First-principles data

Q: What does ωB97M-V/SMD//B3LYP-D4 with no outer waters give for [Cd(HO2)3(H2O)2]- (solvent: water) (distorted trigonal bipyramidal, singlet, ligand bound by 3 O, protonated at O ×3; ligand, in any protonation state: peroxide)?
A: The lowest Wiberg bond order from Cd to the ligand's O is 0.17, the highest Wiberg bond order from Cd to the ligand's O is 0.19, the lowest Wiberg bond order from Cd to water is 0.07 and the highest Wiberg bond order from Cd to water is 0.08.